| Crystal | Space group | Method | Result |
|---|---|---|---|
| orthorhombic TlCaBrCl2 | Cmcm | r2SCAN+rVV10 | electric field gradient (EFG) Vzz at thallium nuclei 4.40 ×10²¹ V/m²; asymmetry parameter of the electric field gradient at Tl 0.83; electric field gradient (EFG) Vzz at calcium nuclei -1.15 ×10²¹ V/m²; asymmetry parameter of the electric field gradient at Ca 0.50; magnitude of CQ(Ca) 1.14 MHz; highest pure quadrupole resonance frequency of calcium 0.237 MHz |
| monoclinic C2H7CuNO6P2 | P21/c | r2SCAN+rVV10 | electric field gradient (EFG) Vzz at nitrogen nuclei -6.53 ×10²¹ V/m²; asymmetry parameter of the electric field gradient at N 0.58; magnitude of CQ(N) 3.23 MHz; highest pure quadrupole resonance frequency of nitrogen 2.88 MHz; electric field gradient (EFG) Vzz at copper nuclei -15.5 ×10²¹ V/m²; asymmetry parameter of the electric field gradient at Cu 0.15 |